DFT results

According to PBEsol, orthorhombic W2MoS6O3 in Cmmm, #65 (remark: doubtful: the cell and its end members may not have kept one structure) has an energy of mixing from W2MoO9 and W2MoS9 in the Cmmm structure of -0.578 meV/atom.
According to PET-OMAD-S (machine-learned potential), orthorhombic W2MoS3O6 in Cmmm, #65 (remark: doubtful: the cell and its end members may not have kept one structure) has an energy of mixing from W2MoO9 and W2MoS9 in the Cmmm structure of 211.7 meV/atom.